DFT results

La₂MgMoO₆ (lanthanum magnesium molybdenum oxide) (P2₁/c, No. 14) by r2SCAN+U -> maximum local magnetic moment 1.08 Bohr magnetons, magnetization 0.00 T, energy gain of the FM state over the most stable alternative spin configuration -1 meV per magnetic atom